Relaxed structures from a DFT study of Hf on Si's site near the interface of SiO2 on Si0.75Ge0.25(001) strained to Si

They can include metastable forms and reference structures, such as a clean host or a free molecule. Learned potentials proposed many of the starting structures, and made any amorphous part.

A periodic cell (Ge20H6HfO69Si112), relaxed in r2SCAN:
208
Lattice="10.8886 0 0 0 10.8886 0 0.5327 0.1803 30.2467" pbc="T T T"
O 2.826 8.195 0.147
O 8.345 2.703 0.245
Si 4.399 4.114 0.622
Si 1.666 7.101 0.585
Si 3.947 9.318 0.617
Si 1.268 1.295 0.712
Si 7.261 1.56 0.749
Si 7.452 7.369 0.749
Si 9.139 9.09 0.735
Si 9.447 3.783 0.837
Si 2.82 5.417 1.837
Si 2.825 0.037 1.945
Si 0.098 8.195 1.95
Si 5.588 8.202 1.932
Si 5.685 2.762 2.029
Si 8.319 5.52 1.959
Si 8.3 10.843 2.08
Si 0.066 2.635 2.182
Si 4.217 6.771 3.244
Si 4.219 1.395 3.3
Si 1.518 4.083 3.32
Si 1.478 9.546 3.321
Si 7.002 4.138 3.379
Si 9.707 6.798 3.361
Si 6.862 9.547 3.395
Si 9.631 1.273 3.495
Si 2.881 8.166 4.631
Si 2.889 2.752 4.693
Ge 5.544 5.437 4.725
Si 8.307 8.179 4.693
Si 8.323 2.745 4.755
Ge 0.148 5.412 4.753
Ge 0.137 10.814 4.819
Ge 5.514 10.905 4.768
Ge 1.535 1.383 6.13
Si 4.207 4.065 6.135
Ge 1.553 6.83 6.111
Ge 6.959 6.825 6.125
Si 4.167 9.488 6.119
Ge 6.943 1.399 6.15
Si 9.674 4.045 6.159
Si 9.625 9.468 6.166
Si 0.14 2.71 7.535
Si 5.564 2.743 7.527
Si 2.886 5.433 7.513
Si 8.317 5.414 7.502
Si 0.132 8.147 7.507
Si 5.557 8.179 7.503
Si 2.859 10.859 7.511
Si 8.306 10.874 7.517
Si 4.204 1.362 8.847
Si 9.652 1.351 8.892
Si 1.534 4.054 8.863
Si 6.964 4.064 8.879
Si 4.223 6.809 8.884
Si 9.675 6.777 8.85
Si 1.492 9.5 8.868
Si 6.935 9.519 8.864
Si 2.899 2.721 10.24
Ge 11.027 5.389 10.238
Si 8.32 8.148 10.184
Si 2.864 8.175 10.245
Ge 5.547 10.891 10.242
Si 8.315 2.724 10.269
Ge 5.59 5.418 10.27
Ge 11.006 10.842 10.275
Ge 1.544 1.36 11.648
Si 9.613 9.447 11.627
Si 4.188 9.535 11.641
Ge 6.915 1.385 11.685
Si 4.237 4.039 11.668
Si 9.681 4.048 11.663
Ge 1.533 6.769 11.652
Ge 7.015 6.81 11.656
Si 5.595 8.209 12.947
Si 11.05 2.711 13.019
Si 2.929 5.4 13.043
Si 10.95 8.072 12.989
Si 8.249 10.795 12.979
Si 5.559 2.755 13.136
Si 8.375 5.415 13.059
Si 2.872 10.873 13.074
Si 9.626 1.284 14.232
Si 4.326 6.843 14.313
Si 1.436 9.418 14.269
Si 1.557 4.041 14.391
Si 6.897 9.484 14.409
Si 4.191 1.365 14.499
Si 7.023 4.114 14.455
Si 9.674 6.765 14.5
Si 10.91 10.733 15.549
Si 2.865 8.136 15.597
Si 8.384 2.638 15.693
Ge 5.826 5.702 15.8
Si 8.272 8.167 15.803
Si 3.027 2.901 15.873
Ge 11.114 5.384 15.852
Ge 5.573 10.877 15.858
O 1.076 0.8 16.362
Si 10.099 3.557 16.999
Si 4.274 4.491 16.97
Si 1.959 6.544 17.03
Si 9.393 9.772 17.026
Si 7.252 1.151 17.113
Si 3.972 9.556 17.054
O 2.349 2.586 17.394
Si 0.85 1.95 17.48
O 3.127 5.521 17.516
Ge 6.954 7.12 17.521
O 8.345 10.915 17.573
H 3.025 10.47 17.751
O 4.986 3.851 18.281
H 9.633 3.897 18.353
O 1.484 7.246 18.411
O 9.993 9.086 18.381
O 6.739 1.894 18.474
Si 5.35 8.545 18.602
O 0.444 1.201 18.863
Si 6.244 3.296 19.108
O 7.474 4.344 19.146
O 9.544 6.128 19.273
Si 7.952 5.874 19.398
Hf 10.774 7.642 19.378
O 5.879 9.889 19.417
O 4.8 7.533 19.782
Si 10.953 1.381 20.424
O 5.745 3.092 20.615
O 9.35 1.28 20.707
O 0.603 2.837 20.844
Si 5.647 10.45 20.925
O 7.659 6.248 20.969
O 4.6 0.789 21.064
O 0.375 8.385 21.099
O 0.762 0.169 21.266
O 3.182 3.006 21.326
Si 4.61 7.706 21.386
Si 4.636 2.348 21.515
O 7.071 10.956 21.462
O 1.59 5.153 21.578
O 3.066 7.4 21.736
Si 8.582 0.407 21.848
Si 1.713 3.523 21.788
O 5.041 9.216 21.792
Si 11.03 9.723 21.958
O 9.416 9.925 22.061
O 5.489 6.663 22.242
Si 6.977 6.074 22.431
Si 2.315 6.232 22.553
O 6.95 4.521 22.91
O 5.155 2.533 23.042
O 8.579 1.217 23.238
O 1.334 3.065 23.287
O 3.398 5.341 23.359
O 0.788 9.49 23.421
O 1.34 6.885 23.645
O 7.692 6.945 23.593
Si 6.131 3.515 23.891
H 1.823 3.406 24.044
Si 0.632 8.159 24.335
O 9.978 7.773 24.461
Si 8.02 1.279 24.746
O 7.08 2.597 24.825
O 5.263 4.432 24.901
Si 3.846 5.187 24.892
Si 8.559 7.222 24.93
O 7.189 10.806 25.106
O 2.679 4.25 25.528
O 3.967 6.629 25.598
O 9.288 1.467 25.732
O 8.72 5.824 25.747
O 1.241 8.461 25.786
O 7.928 8.367 25.895
O 5.422 8.852 25.934
H 2.722 10.52 25.993
Si 6.871 9.575 26.126
O 0.743 2.684 26.39
Si 4.539 7.698 26.674
Si 2.013 3.574 26.837
Si 2.12 9.419 26.753
Si 10.134 2.243 26.865
O 9.352 3.624 27.219
Si 8.969 5.203 27.223
O 3.292 8.463 27.37
O 3.125 2.633 27.529
O 5.296 4.168 27.644
O 6.925 10.213 27.62
O 5.42 6.851 27.747
O 1.623 4.777 27.829
O 10.185 6.045 27.917
O 1.165 10.04 27.899
O 5.365 1.462 27.97
O 10.312 1.19 28.09
O 7.608 5.374 28.067
Si 4.562 2.839 28.234
Si 6.024 5.46 28.325
Si 6.16 0.249 28.706
Si 0.578 5.55 28.783
Si 10.988 10.802 28.841
O 9.892 9.738 29.397
O 1.389 6.755 29.492
O 5.122 10.2 29.526
H 7.703 7.321 29.56
O 7.236 0.949 29.679
O 4.387 3.141 29.819
H 2.323 2.357 29.911
O 10.913 4.484 29.854
O 5.756 5.378 29.929
O 0.823 0.401 30.196

A periodic cell (Ge20H6HfO69Si112, charge -1, net moment 1 μB), relaxed in r2SCAN:
208
Lattice="10.8886 0 0 0 10.8886 0 0.5327 0.1803 30.2467" pbc="T T T"
O 2.839 8.21 0.136
O 8.359 2.717 0.241
Si 4.413 4.128 0.639
Si 1.682 7.12 0.598
Si 3.958 9.329 0.63
Si 1.289 1.313 0.729
Si 9.153 9.102 0.749
Si 7.278 1.578 0.762
Si 7.471 7.385 0.769
Si 9.457 3.793 0.854
Si 2.833 5.431 1.846
Si 5.599 8.218 1.941
Si 2.84 0.046 1.956
Si 5.7 2.777 2.041
Si 8.335 5.53 1.973
Si 0.11 8.21 1.962
Si 8.314 10.854 2.088
Si 0.076 2.645 2.191
Si 4.231 1.411 3.308
Si 1.534 4.092 3.325
Si 4.226 6.79 3.253
Si 1.493 9.556 3.333
Si 7.019 4.152 3.392
Si 9.72 6.813 3.371
Si 6.878 9.557 3.403
Si 9.638 1.288 3.507
Si 2.893 8.177 4.635
Si 2.902 2.764 4.692
Ge 5.551 5.449 4.731
Si 8.32 8.192 4.689
Si 8.331 2.759 4.761
Ge 0.156 5.416 4.757
Ge 0.145 10.824 4.826
Ge 5.521 10.911 4.772
Ge 1.549 1.397 6.136
Si 4.215 4.073 6.141
Ge 1.565 6.839 6.117
Ge 6.974 6.841 6.132
Si 4.174 9.494 6.126
Ge 6.953 1.409 6.157
Si 9.681 4.051 6.168
Si 9.631 9.473 6.17
Si 0.143 2.716 7.536
Si 5.565 2.751 7.528
Si 2.892 5.433 7.515
Si 8.324 5.416 7.503
Si 0.133 8.152 7.505
Si 5.56 8.186 7.505
Si 2.866 10.86 7.511
Si 8.311 10.874 7.517
Si 4.207 1.369 8.847
Si 9.653 1.358 8.887
Si 1.54 4.056 8.864
Si 6.972 4.066 8.876
Si 4.225 6.816 8.882
Si 9.676 6.785 8.851
Si 1.499 9.501 8.863
Si 6.942 9.521 8.866
Si 2.899 2.721 10.238
Ge 11.027 5.389 10.233
Si 8.322 8.149 10.182
Si 2.867 8.177 10.238
Ge 5.547 10.891 10.239
Si 8.318 2.726 10.261
Ge 5.588 5.415 10.263
Ge 11.002 10.837 10.267
Ge 1.542 1.358 11.644
Si 9.612 9.444 11.627
Si 4.185 9.535 11.638
Ge 6.921 1.388 11.684
Si 4.237 4.036 11.666
Si 9.68 4.047 11.659
Ge 1.538 6.771 11.65
Ge 7.014 6.81 11.654
Si 5.588 8.208 12.941
Si 11.044 2.709 13.011
Si 2.929 5.393 13.038
Si 10.947 8.071 12.984
Si 8.25 10.789 12.974
Si 5.553 2.752 13.131
Si 8.373 5.409 13.053
Si 2.868 10.867 13.068
Si 9.625 1.281 14.227
Si 4.322 6.841 14.308
Si 1.434 9.413 14.267
Si 1.555 4.036 14.383
Si 7.021 4.109 14.448
Si 6.893 9.481 14.401
Si 4.186 1.363 14.491
Si 9.67 6.763 14.491
Si 10.905 10.727 15.543
Si 2.861 8.131 15.596
Si 8.379 2.632 15.687
Ge 11.11 5.379 15.844
Ge 5.822 5.696 15.794
Si 8.268 8.162 15.795
Si 3.023 2.897 15.864
Ge 5.567 10.874 15.852
O 1.069 0.783 16.375
Si 10.094 3.552 16.992
Si 4.27 4.486 16.963
Si 1.955 6.535 17.026
Si 9.386 9.768 17.016
Si 7.247 1.146 17.108
Si 3.972 9.55 17.053
O 2.346 2.58 17.39
Si 0.847 1.949 17.474
O 3.123 5.514 17.519
Ge 6.952 7.114 17.515
O 8.339 10.909 17.575
H 3.029 10.458 17.764
O 4.982 3.847 18.279
H 9.631 3.891 18.348
O 1.479 7.234 18.414
O 9.989 9.085 18.376
O 6.739 1.89 18.475
Si 5.352 8.539 18.598
O 0.45 1.213 18.871
Si 6.24 3.292 19.102
O 7.47 4.34 19.158
O 9.54 6.122 19.282
Si 7.945 5.874 19.395
Hf 10.766 7.639 19.368
O 5.883 9.878 19.425
O 4.798 7.53 19.785
Si 10.951 1.377 20.427
O 5.738 3.087 20.612
O 9.347 1.268 20.706
O 0.591 2.828 20.875
Si 5.647 10.441 20.93
O 7.654 6.253 20.971
O 4.6 0.782 21.07
O 11.256 8.376 21.096
O 0.759 0.161 21.266
O 3.177 2.993 21.335
Si 4.607 7.702 21.387
Si 4.636 2.342 21.516
O 7.068 10.949 21.478
O 1.589 5.141 21.593
O 3.063 7.394 21.74
Si 1.712 3.513 21.806
O 5.036 9.212 21.799
Si 8.582 0.401 21.852
Si 11.028 9.713 21.956
O 9.415 9.918 22.069
O 5.484 6.661 22.248
Si 6.975 6.075 22.431
Si 2.316 6.226 22.559
O 6.951 4.521 22.907
O 5.159 2.531 23.042
O 8.588 1.218 23.239
O 1.346 3.059 23.309
O 3.402 5.34 23.365
O 0.795 9.483 23.416
O 7.688 6.944 23.599
O 1.34 6.879 23.652
Si 6.135 3.514 23.889
H 1.833 3.409 24.064
Si 0.632 8.156 24.336
O 9.975 7.778 24.449
Si 8.034 1.285 24.749
O 7.088 2.599 24.82
O 5.268 4.43 24.9
Si 3.855 5.194 24.899
Si 8.56 7.226 24.933
O 7.207 10.812 25.112
O 2.686 4.266 25.54
O 3.989 6.639 25.591
O 9.305 1.484 25.728
O 8.733 5.83 25.749
O 1.236 8.459 25.788
O 7.935 8.374 25.898
O 5.433 8.866 25.941
H 2.726 10.51 25.97
Si 6.883 9.585 26.138
O 0.756 2.699 26.399
Si 4.551 7.707 26.678
Si 2.121 9.422 26.748
Si 10.146 2.255 26.872
Si 2.026 3.588 26.854
O 9.36 3.634 27.218
Si 8.984 5.215 27.23
O 3.295 8.466 27.361
O 3.143 2.647 27.534
O 5.312 4.18 27.647
O 6.938 10.228 27.627
O 5.431 6.861 27.748
O 1.636 4.791 27.843
O 10.203 6.056 27.914
O 1.173 10.058 27.885
O 5.38 1.474 27.973
O 10.32 1.198 28.089
O 7.62 5.39 28.066
Si 4.581 2.852 28.245
Si 6.037 5.472 28.336
Si 6.173 0.264 28.721
Si 0.59 5.565 28.8
Si 11.004 10.816 28.848
O 9.914 9.751 29.403
O 1.401 6.772 29.499
O 5.133 10.213 29.531
H 7.717 7.33 29.58
O 7.25 0.969 29.685
O 4.408 3.156 29.825
H 2.343 2.385 29.934
O 10.915 4.499 29.86
O 5.769 5.39 29.934
O 0.857 0.423 30.184

A periodic cell (Ge20H6HfO69Si112), relaxed in HSE06:
208
Lattice="10.8886 0 0 0 10.8886 0 0.5327 0.1803 30.2467" pbc="T T T"
O 2.838 8.19 0.178
O 8.345 2.707 0.279
Si 4.41 4.123 0.635
Si 1.679 7.096 0.609
Si 3.955 9.315 0.643
Si 1.278 1.285 0.73
Si 7.264 1.561 0.769
Si 7.468 7.371 0.781
Si 9.155 9.095 0.758
Si 9.45 3.782 0.864
Si 2.838 5.421 1.86
Si 2.826 0.026 1.969
Si 5.686 2.761 2.042
Si 8.327 5.519 1.987
Si 0.108 8.192 1.968
Si 5.599 8.201 1.952
Si 8.307 10.844 2.096
Si 0.075 2.629 2.195
Si 4.221 1.394 3.312
Si 1.529 4.079 3.33
Si 4.227 6.774 3.263
Si 1.484 9.538 3.342
Si 7.005 4.136 3.393
Si 9.716 6.798 3.378
Si 6.872 9.546 3.408
Si 9.637 1.274 3.509
Si 2.891 8.165 4.646
Si 2.897 2.752 4.703
Ge 5.551 5.436 4.739
Si 8.315 8.181 4.702
Si 8.329 2.746 4.764
Ge 0.159 5.409 4.761
Ge 0.142 10.811 4.831
Ge 5.519 10.905 4.776
Ge 1.541 1.383 6.139
Si 4.212 4.064 6.145
Ge 1.562 6.828 6.122
Ge 6.967 6.826 6.135
Si 4.174 9.489 6.128
Ge 6.95 1.399 6.158
Si 9.68 4.045 6.165
Si 9.629 9.466 6.177
Si 0.144 2.711 7.54
Si 5.57 2.744 7.532
Si 2.893 5.431 7.521
Si 8.326 5.413 7.506
Si 0.138 8.146 7.511
Si 5.563 8.18 7.51
Si 2.866 10.858 7.516
Si 8.311 10.873 7.523
Si 4.21 1.364 8.847
Si 9.655 1.352 8.893
Si 1.539 4.054 8.865
Si 6.972 4.064 8.879
Si 4.227 6.811 8.886
Si 9.681 6.778 8.851
Si 1.498 9.499 8.867
Si 6.941 9.519 8.867
Si 2.905 2.721 10.236
Ge 11.034 5.392 10.237
Si 8.326 8.148 10.181
Si 2.869 8.176 10.243
Ge 5.553 10.893 10.242
Si 8.319 2.724 10.267
Ge 5.597 5.419 10.266
Ge 11.011 10.841 10.271
Ge 1.55 1.358 11.642
Si 9.617 9.447 11.622
Si 4.19 9.536 11.635
Ge 6.92 1.387 11.687
Si 4.242 4.039 11.661
Si 9.683 4.05 11.656
Ge 1.538 6.772 11.654
Ge 7.02 6.812 11.652
Si 5.595 8.211 12.937
Si 11.053 2.712 13.003
Si 2.938 5.4 13.034
Si 8.378 5.414 13.05
Si 10.953 8.079 12.987
Si 8.256 10.791 12.974
Si 5.558 2.757 13.131
Si 2.876 10.871 13.067
Si 9.636 1.286 14.217
Si 4.33 6.845 14.302
Si 1.443 9.422 14.267
Si 1.561 4.038 14.37
Si 7.024 4.117 14.442
Si 6.897 9.482 14.397
Si 4.191 1.365 14.49
Si 9.671 6.769 14.484
Si 10.909 10.736 15.54
Si 2.873 8.135 15.587
Si 8.387 2.638 15.666
Ge 11.118 5.384 15.817
Ge 5.831 5.707 15.79
Si 8.261 8.159 15.79
Ge 5.575 10.875 15.845
Si 3.02 2.9 15.858
O 1.057 0.787 16.385
Si 4.272 4.489 16.949
Si 10.096 3.566 16.965
Si 1.958 6.536 17.006
Si 3.981 9.553 17.047
Si 9.384 9.767 16.998
Si 7.257 1.155 17.09
O 2.338 2.588 17.37
Si 0.839 1.963 17.473
O 3.125 5.517 17.492
Ge 6.953 7.117 17.521
O 8.346 10.917 17.543
H 3.031 10.468 17.733
O 4.994 3.853 18.253
H 9.617 3.936 18.306
O 9.989 9.076 18.344
O 6.748 1.909 18.443
O 1.464 7.23 18.38
Si 5.352 8.548 18.607
O 0.432 1.252 18.873
Si 6.242 3.298 19.089
O 7.47 4.346 19.15
O 9.537 6.138 19.286
Si 7.951 5.872 19.407
Hf 10.771 7.65 19.359
O 5.878 9.89 19.42
O 4.808 7.542 19.792
Si 10.946 1.414 20.433
O 5.726 3.084 20.587
O 9.346 1.306 20.723
O 0.592 2.863 20.868
Si 5.649 10.454 20.925
O 7.657 6.241 20.977
O 4.596 0.787 21.059
O 0.396 8.42 21.059
O 0.759 0.198 21.26
O 3.175 3.001 21.329
Si 4.621 7.717 21.394
Si 4.629 2.346 21.502
O 7.071 10.966 21.457
O 1.606 5.16 21.594
O 3.081 7.404 21.744
Si 8.583 0.409 21.845
Si 1.716 3.533 21.803
O 5.047 9.226 21.797
Si 11.034 9.742 21.931
O 9.419 9.925 22.02
O 5.506 6.687 22.257
Si 6.985 6.078 22.441
Si 2.322 6.246 22.563
O 6.934 4.529 22.92
O 5.158 2.532 23.022
O 8.586 1.182 23.253
O 1.345 3.075 23.3
O 3.396 5.365 23.384
O 0.777 9.508 23.399
O 1.328 6.91 23.629
O 7.72 6.933 23.602
Si 6.121 3.507 23.885
H 1.824 3.421 24.057
Si 0.634 8.186 24.323
O 9.984 7.804 24.48
Si 8.02 1.274 24.753
O 7.076 2.587 24.804
O 5.242 4.399 24.905
Si 3.844 5.184 24.911
Si 8.572 7.233 24.942
O 7.189 10.811 25.134
O 2.666 4.262 25.543
O 3.992 6.615 25.625
O 9.284 1.485 25.737
O 8.751 5.843 25.766
O 1.267 8.496 25.758
O 7.923 8.373 25.899
O 5.425 8.85 25.961
H 2.752 10.543 26.027
Si 6.87 9.578 26.147
O 0.749 2.679 26.409
Si 4.543 7.694 26.697
Si 2.13 9.431 26.755
Si 10.135 2.247 26.873
Si 2.014 3.576 26.852
O 9.364 3.632 27.226
Si 8.984 5.211 27.237
O 3.287 8.457 27.372
O 3.138 2.649 27.537
O 6.916 10.217 27.64
O 5.318 4.167 27.664
O 5.419 6.851 27.775
O 1.617 4.767 27.852
O 10.194 6.044 27.947
O 1.156 10.036 27.892
O 5.362 1.467 28.006
O 10.308 1.182 28.088
O 7.617 5.387 28.068
Si 4.57 2.85 28.252
Si 6.037 5.463 28.342
Si 6.16 0.253 28.732
Si 0.584 5.543 28.812
Si 10.992 10.802 28.843
O 9.907 9.74 29.421
O 1.406 6.737 29.523
H 7.726 7.312 29.595
O 5.132 10.206 29.56
O 7.239 0.952 29.701
O 4.383 3.166 29.83
O 10.914 4.487 29.885
O 5.778 5.376 29.944
H 2.367 2.35 29.952
O 0.841 0.411 30.184

A periodic cell (Ge20H6HfO69Si112, charge -1, net moment 1 μB), relaxed in HSE06:
208
Lattice="10.8886 0 0 0 10.8886 0 0.5327 0.1803 30.2467" pbc="T T T"
O 2.845 8.201 0.166
O 8.353 2.716 0.273
Si 1.69 7.111 0.621
Si 1.294 1.3 0.744
Si 4.42 4.132 0.65
Si 3.962 9.321 0.655
Si 7.276 1.573 0.783
Si 7.481 7.383 0.8
Si 9.164 9.104 0.771
Si 9.454 3.788 0.88
Si 2.846 5.431 1.867
Si 2.835 0.033 1.978
Si 8.337 5.526 2
Si 0.115 8.202 1.979
Si 5.605 8.212 1.961
Si 5.696 2.772 2.054
Si 8.316 10.851 2.105
Si 0.08 2.635 2.203
Si 4.227 1.406 3.318
Si 1.54 4.084 3.332
Si 4.232 6.788 3.271
Si 7.016 4.145 3.405
Si 9.723 6.809 3.387
Si 1.494 9.545 3.351
Si 6.882 9.553 3.416
Si 9.639 1.284 3.52
Si 2.897 8.172 4.647
Si 2.904 2.76 4.701
Ge 5.553 5.444 4.744
Si 8.323 8.189 4.697
Si 8.332 2.756 4.768
Ge 0.162 5.409 4.763
Ge 0.144 10.817 4.837
Ge 5.521 10.908 4.779
Ge 1.55 1.393 6.143
Si 4.214 4.068 6.148
Ge 1.569 6.832 6.124
Ge 6.978 6.839 6.139
Si 4.175 9.49 6.132
Ge 6.955 1.407 6.162
Si 9.682 4.046 6.172
Si 9.63 9.468 6.178
Si 0.142 2.714 7.539
Si 5.565 2.748 7.529
Si 2.895 5.428 7.519
Si 8.328 5.411 7.503
Si 0.134 8.147 7.505
Si 5.56 8.184 7.508
Si 2.869 10.855 7.513
Si 8.312 10.87 7.518
Si 4.208 1.367 8.843
Si 9.677 6.782 8.847
Si 9.651 1.356 8.884
Si 1.541 4.051 8.862
Si 6.975 4.061 8.871
Si 4.224 6.815 8.88
Si 1.5 9.495 8.858
Si 6.943 9.518 8.863
Si 2.901 2.718 10.229
Ge 11.028 5.388 10.227
Si 8.324 8.147 10.173
Si 2.866 8.175 10.231
Ge 5.548 10.889 10.234
Si 8.317 2.723 10.255
Ge 5.59 5.412 10.253
Ge 11.002 10.833 10.257
Ge 1.543 1.353 11.631
Si 9.678 4.046 11.647
Ge 1.538 6.77 11.646
Ge 7.014 6.809 11.642
Si 9.612 9.441 11.616
Si 4.183 9.534 11.627
Ge 6.92 1.386 11.68
Si 4.237 4.033 11.654
Si 5.585 8.207 12.924
Si 11.044 2.707 12.99
Si 2.934 5.39 13.024
Si 8.371 5.407 13.037
Si 10.946 8.075 12.975
Si 8.252 10.783 12.964
Si 5.549 2.752 13.12
Si 2.868 10.864 13.056
Si 9.63 1.28 14.206
Si 4.322 6.84 14.291
Si 1.436 9.416 14.257
Si 1.555 4.03 14.356
Si 7.017 4.109 14.429
Si 6.889 9.475 14.384
Si 4.181 1.361 14.476
Si 9.662 6.764 14.47
Si 10.899 10.728 15.527
Si 2.865 8.128 15.58
Si 8.379 2.631 15.653
Si 3.013 2.894 15.845
Ge 11.111 5.378 15.802
Ge 5.822 5.699 15.778
Si 8.252 8.152 15.777
Ge 5.566 10.87 15.832
O 1.044 0.767 16.394
Si 4.264 4.484 16.937
Si 10.087 3.561 16.952
Si 1.95 6.527 16.995
Si 3.975 9.546 17.039
Si 9.371 9.762 16.983
Si 7.249 1.15 17.077
O 2.331 2.581 17.362
Si 0.831 1.959 17.462
O 3.117 5.509 17.489
Ge 6.944 7.109 17.511
O 8.336 10.911 17.538
H 3.029 10.455 17.739
O 4.985 3.849 18.248
H 9.613 3.925 18.297
O 9.979 9.075 18.334
O 6.742 1.904 18.436
O 1.454 7.217 18.374
Si 5.348 8.541 18.597
O 0.431 1.264 18.875
Si 6.235 3.294 19.078
O 7.462 4.342 19.154
O 9.53 6.133 19.287
Hf 10.76 7.647 19.342
Si 7.941 5.871 19.398
O 5.876 9.88 19.421
O 4.801 7.54 19.79
Si 10.941 1.411 20.431
O 5.719 3.078 20.579
O 9.34 1.299 20.721
O 0.583 2.854 20.89
Si 5.645 10.447 20.922
O 7.653 6.241 20.975
O 0.389 8.411 21.048
O 4.594 0.78 21.059
O 0.753 0.19 21.253
O 3.17 2.991 21.333
Si 4.617 7.712 21.389
Si 4.628 2.34 21.497
O 7.066 10.959 21.461
O 1.604 5.15 21.605
O 3.078 7.398 21.744
Si 8.579 0.402 21.844
Si 1.715 3.523 21.814
O 5.04 9.222 21.797
Si 11.028 9.732 21.921
O 9.414 9.917 22.016
O 5.502 6.685 22.256
Si 6.983 6.079 22.438
Si 2.321 6.241 22.566
O 6.932 4.529 22.916
O 5.16 2.528 23.017
O 8.59 1.175 23.252
O 1.355 3.067 23.315
O 3.398 5.363 23.388
O 0.777 9.502 23.387
O 1.329 6.907 23.632
O 7.714 6.932 23.604
Si 6.122 3.505 23.881
H 1.828 3.425 24.072
Si 0.632 8.186 24.319
O 9.98 7.806 24.467
Si 8.03 1.276 24.754
O 7.081 2.586 24.797
O 5.242 4.392 24.903
Si 3.849 5.187 24.915
Si 8.571 7.235 24.942
O 7.2 10.815 25.141
O 2.667 4.277 25.554
O 4.011 6.623 25.615
O 9.297 1.498 25.729
O 8.759 5.848 25.765
O 1.261 8.501 25.753
O 7.927 8.377 25.898
O 5.432 8.859 25.969
H 2.757 10.536 26.016
Si 6.878 9.585 26.159
O 0.758 2.69 26.417
Si 4.551 7.698 26.699
Si 2.13 9.432 26.752
Si 10.144 2.254 26.877
Si 2.023 3.586 26.868
O 9.367 3.639 27.222
Si 8.995 5.22 27.241
O 3.285 8.453 27.363
O 3.155 2.657 27.536
O 6.926 10.226 27.648
O 5.333 4.173 27.663
O 5.425 6.854 27.774
O 1.628 4.772 27.869
O 10.212 6.049 27.938
O 1.159 10.045 27.881
O 5.374 1.472 28.007
O 10.311 1.184 28.083
O 7.627 5.401 28.066
Si 4.585 2.857 28.26
Si 6.048 5.469 28.35
Si 6.17 0.261 28.747
Si 0.592 5.553 28.827
Si 11.003 10.81 28.849
O 9.922 9.751 29.427
O 1.414 6.749 29.528
H 7.734 7.319 29.614
O 5.138 10.212 29.563
O 7.247 0.966 29.708
O 4.397 3.177 29.833
O 10.907 4.499 29.888
O 5.788 5.382 29.947
H 2.381 2.373 29.972
O 0.869 0.431 30.17
